DFT results

non-crystalline InGaZnO<sub>4</sub> formed by cooling at 3 kelvin per picosecond, O atom (bonded to 2 In, 1 Ga and 1 Zn; to 1 In, 1 Ga and 1 Zn without the defect; 3.27 Å from the defect) at interstitial H (charge +1; as a hydroxyl; nearest metals Zn at 2.4 Å, In at 2.7 Å, Zn at 2.9 Å, Ga at 3.0 Å and Zn at 3.0 Å) / r2SCAN (remark: such values missed their lab check; a learned potential made the glass; includes a lasting rearrangement of the glass) / quadrupole coupling C_Q of ¹⁷O 3.80 MHz / field-gradient asymmetry η 0.82
low-cristobalite SiO<sub>2</sub>(101) with 4.9 single silanol groups per square nanometre, reaction O-SiH2(NEt2)* + NH3 → O-SiH2(NH2)* + HNEt2 (co-reactant's ligand exchange; following O-H* + SiH2(NEt2)2 → O-SiH2(NEt2)* + HNEt2; the grafted Si is bonded to one O of the surface), 1.63 nm² slab cell / rev-vdW-DF2//r²SCAN+rVV10 (remark: r2SCAN+rVV10 missed its lab check on barriers; a higher saddle may lie on the way; the saddle covers only part of the step) / activation barrier (from the adsorbed state) 0.63 eV / transition-state energy (relative to the separated reactants) 0.11 eV / reverse barrier (from the adsorbed products) 0.45 eV / overall barrier (largest rise from any state to a later one, desorption included) 0.63 eV
SiBr<sub>3</sub>Cl(a) → SiBr<sub>2</sub>Cl(a) + Br(a) on the Si-terminated (10-12) face of NbSi<sub>2</sub> / rev-vdW-DF2 (remark: not checked against measurements) / reaction energy (each species adsorbed separately) -1.50 eV
GaN (gallium nitride), O replacing N adjacent to a Ga vacancy defect, charge 0, spin 1, about Cs symmetry, nucleus: Ga with 4 N at 1.93 to 1.94 Å, 1.93 Å from the atom with the most spin, mean of 2 alike / DD-PBE0 on HSE06 geometries (remark: the ground state is unsure; the isotropic part lacks core polarization) / isotropic ⁶⁹Ga hyperfine coupling a -46.0 MHz / axial ⁶⁹Ga hyperfine coupling b (A∥ = a + 2b) 1.86 MHz
clean Cu(111), full inhibitor layer of 1,3-diisopropylimidazol-2-ylidene (bound by IiPr → IiPr*), 1.48 nm² supercell, coverage of 1.3 molecules/nm² / r²SCAN+rVV10 (remark: this method missed its lab check on layers' densities and losses) / mean reaction energy per molecule -2.21 eV / reaction energy of putting back the most weakly held molecule -2.13 eV
gas-phase DEA process e⁻ + Co(SiCl<sub>3</sub>) → Co + SiCl<sub>3</sub>⁻ / B2GP-PLYP-D3(BJ)//ωB97X-D3(BJ) (remark: not checked against measurements) / thermochemical threshold energy at 0 K -0.15 eV
clean Ru(0001), reaction HfCp2Cl2 → C10H9Cl2Hf* + H* (by C-H scission; HfCp2Cl2 = dichlorobis(cyclopentadienyl)hafnium), lateral cell area: 1.01 nm² / rev-vdW-DF2//r²SCAN+rVV10 (remark: not checked against measurements; other bonds change too) / reaction energy (from the separated reactants to the adsorbed products, with the surface annealed) -2.07 eV
dissociative electron capture by gaseous SnCl<sub>4</sub> to give SnCl<sub>3</sub> + Cl⁻ / B2GP-PLYP-D3(BJ)//ωB97X-D3(BJ) (remark: not checked against measurements) / thermochemical threshold energy at 0 K -0.02 eV
the reaction MoCp(CO)2(NO)* + O* → MoCp(CO)(NO)* + CO2* on Mo(111) / rev-vdW-DF2 (remark: this method puts whole depositions too far uphill) / reaction energy (each species adsorbed separately) 0.29 eV
gas-phase dissociative electron attachment e⁻ + SiPh(OMe)3 → SiPh(OMe)2 + OCH3⁻ / r²SCAN-D4//ωB97X-D3(BJ) (remark: not checked against measurements) / thermochemical threshold energy at 0 K 3.50 eV
gas-phase dissociative electron attachment e⁻ + Mo(EtCp)(CO)(NO) → Mo(EtCp)(CO) + NO⁻ / r²SCAN-D4//ωB97X-D3(BJ) (remark: not checked against measurements) / thermochemical threshold energy at 0 K 3.44 eV
otherwise hydrogen-covered silicon (111) face, band of the umbrella of GeH3 bonded to Si (one mode per cell) at the reacting site after the step GeH4(g) → GeH3* + H* (at two neighbouring top atoms (bare Si and bare Si)), lateral cell size 1.2 nm² / rev-vdW-DF2 (remark: not checked against measurements; the product may have lower forms) / infrared intensity (per cell, field normal to the surface) 82 km/mol